Computed values

Task: estimate the PET-MAD-S 1.6 (machine-learned potential) result for GaB4N3P2 in R3m.
Answer: V/N 9.4 Å^3/atom

Task: estimate the PBEsol result for zuktamrurite (FeP2) ((001)-plane biaxial strain: +3%).
Answer: V/N 12.9 Å^3/atom

Q: What does PBEsol give for SmNiFeIn2 in I-4m2?
A: The V/N is 20.4 Å^3/atom.

Q: What does PBE give for Sn5STe4 in I4/mmm?
A: The V/N is 31.4 Å^3/atom.